DFT results

Calculations on O vacancy with added Cl near the amorphous SiO$_2$/amorphous InGaZnO$_4$ interface (model 2) (depth in a-InGaZnO$_4$ = 1.3 Å, relative to interface 2) with DFT-HSE06 (remark: one site in one model; shallow levels aren't counted) yield a stable charge state across the a-InGaZnO$_4$ band gap of 1 e.
Calculations on O-deficient site (V_O) with 2 H added, close to the a-Al$_2$O$_3$/a-InGaZnO$_4$ interface (depth in a-InGaZnO$_4$ = 0.7 Å, relative to interface 2) with DFT-HSE06 (remark: one site in one model; shallow levels aren't counted; the passivant doesn't stay bonded at the defect; its depth differs with its charge) yield a stable charge state across the a-InGaZnO$_4$ band gap of 4 e.
Calculations on oxygen vacancy (V_O) close to the interface between amorphous HfO$_2$ and amorphous InGaZnO$_4$ (1.4 Å deep in the a-InGaZnO$_4$ layer measured from interface 1, bonded to 1 Ga and 2 Zn) with DFT-HSE06 (remark: one site in one model; shallow levels aren't counted; includes a wider rearrangement of the stack; a lower structure may be missing) yield a stable charge state across the a-InGaZnO$_4$ band gap of 2 e.